Task: estimate the r2SCAN result for a neutral Ga vacancy (site 3 of 3) in Ba2In3Ga4Sn in P-4m2 (30-atom cell).
Answer: DOS near EF (about ±0.4 eV) 0.339 states/eV per atom

Q: What does TM give for neutral antisite Cu on the Zr sublattice in ZrNi₄Cu in F4̄3m (24-atom cell)?
A: The DOS near EF (about ±0.4 eV) is 0.924 states/eV per atom.